According to r2SCAN, Ca2Pd7ZnP3 [I-4m2] has a ΔHf of -0.8 eV per atom.
According to r2SCAN, ScGe4 [Cmcm] (spin-paired calculation) has a ΔHf of -0.2 eV per atom.
At the r2SCAN level, Co3Ni2Pt [C2] shows a ΔHf of 0.0 eV per atom.
According to r²SCAN+rVV10, CsTa24Si6Te24 [P4/m] has a ΔHf of -0.6 eV per atom.
According to r²SCAN+rVV10, Cu2CdSnTe2S2 [Fmm2] has a ΔHf of -0.3 eV per atom.
At the PBEsol level, TiVAl2 [I4/mmm] shows a ΔHf of -0.3 eV per atom.
According to r2SCAN, CaSc7In8Te16 [C2/m] has a ΔHf of -1.0 eV per atom.
According to r²SCAN+U, Cs8Mo3AsO16 [P-1] (spin-paired calculation) has a ΔHf of -2.1 eV per atom.
At the HSE06 level, In15IrO24 [R-3] shows a ΔHf of -1.6 eV per atom.
According to r²SCAN+rVV10, Ta24InSe7 [P4mm] has a ΔHf of -0.3 eV per atom.
At the PBEsol level, Mg3Pd13Si2 [P4/mmm] shows a ΔHf of -0.6 eV per atom.
At the r2SCAN level, Mn2SiN3 [Cmc2_1] shows a ΔHf of -0.8 eV per atom.
According to r²SCAN+rVV10, Zr2As [Pnnm] (spin-paired calculation) has a ΔHf of -1.1 eV per atom.
At the PBEsol level, MgPdTe [F-43m] shows a ΔHf of -0.7 eV per atom.
According to r2SCAN, NaSrBO3 [P21/c] has a ΔHf of -2.8 eV per atom.
According to r2SCAN, In3GaN4 [P6_3mc] has a ΔHf of -0.2 eV per atom.